Computed values

According to MACE-MPA-0 (machine-learned potential), La4NiIn3 (Pmm2, no. 25) has an enthalpy of formation of -0.39 eV/atom. According to optB88-vdW, AgCu2Al (Pmm2) has a V/N of 14.1 Å³/atom. According to Stillinger-Weber (force field), Cd5S4Te (R3m, no. 160) has a polycrystalline shear modulus in the Voigt-Reuss-Hill approximation of 34.69 GPa, an E_Hill of 86.75 GPa, a C11 of 106.2 GPa, a C12 of 36.00 GPa, a C13 of 31.73 GPa and a C33 of 110.3 GPa. According to r²SCAN, Pt2MgGa (P4/mmm) has a resistivity–mean free path product in the basal plane of 13.41 10⁻¹⁶ Ω m² and a ρ_0 × λ (∥ c) of 12.30 10⁻¹⁶ Ω m². At the HSE03 level, BaPt2Au4 (I4/mmm) shows a lowest optical-branch frequency at the BZ center (negative for an imaginary mode) of 44.00 cm-1. At the mTASK level, BaSrPb4Te6 (C2/m, no. 12) (remark: doubtful) shows an effective mass of electrons of 0.18 m_e. According to WC, AuRhCuZn (F-43m, no. 216) has an enthalpy of formation of -0.18 eV/atom. According to HSE06+D3(BJ), GeGaAsTe (P3m1, no. 156) (remark: doubtful: it includes the strain energy of another functional's geometry) has an enthalpy of formation of -0.15 eV/atom. According to HSE06, MgBiS2I (C2/m, no. 12) has a V/N of 25.9 Å³/atom. According to HSE06, MgZnSeTe (R3m, no. 160) ((0001) in-plane biaxial strain of +1.6%, no out-of-plane cell relaxation) has a theoretical band gap of 2.40 eV. At the MACE-MPA-0+D3(BJ) (machine-learned potential) level, Ta2W2O11 (R-3m, no. 166) shows a lowest optical-branch frequency at the BZ center (negative for an imaginary mode) of 39.59 cm-1. According to HSE06, Ir5Al4Ge (P4/mmm) (+1% uniaxial strain along [110]) has a V/N of 13.6 Å³/atom.